Computed values

| crystal | space group | case | functional | remark | surface energy [J/m^2] |
|---|---|---|---|---|---|
| triclinic O7V4 | P-1 | (0 1 1) slab | r2SCAN | - | 1.06 |
| tetragonal FeGa2Ni9 | P4/mmm | (1 0 0) slab | r2SCAN | - | 2.38 |
| Ba3Sc4O9 | R-3 | (01-12) surface | r2SCAN | - | 0.93 |
| tetragonal Al2GeN4Zn | I-42m | (1 0 3) slab | r2SCAN+rVV10 | - | 2.87 |
| cubic HfMo | Pm-3m | (1 1 0) slab | r2SCAN+rVV10 | - | 2.41 |
| MnCo5Ga2 | I4/mmm | (114) surface | r2SCAN | - | 2.03 |
| orthorhombic CaP2Pd5 | Immm | (1 2 1) slab | r2SCAN | - | 1.08 |
| Ag2PbHgTe3S | Cm | (001) surface | r2SCAN+rVV10 | - | 0.34 |
| monoclinic Cu2In2MgS5 | Cm | (1 0 0) slab | r2SCAN+rVV10 | may be polar | 0.81 |
| Y4MgPd | F-43m | (111) surface | r2SCAN | - | 1.01 |
| HoNi4In6 | I-42m | (110) surface, no spin | r2SCAN | - | 1.19 |
| cubic MgSi23 | Pm-3n | (1 1 1) slab | r2SCAN | - | 1.06 |
| cubic AuCeRh2 | Fm-3m | (1 1 0) slab | r2SCAN | - | 1.07 |
| orthorhombic GePdTb | Pnma | (1 0 1) slab | r2SCAN | - | 1.13 |
| monoclinic AsBePSn | Cc | (2 2 -1) slab | r2SCAN | may be polar | 1.02 |
| tetragonal Au2BaO4 | I41/a | (1 1 0) slab | r2SCAN | - | 1.17 |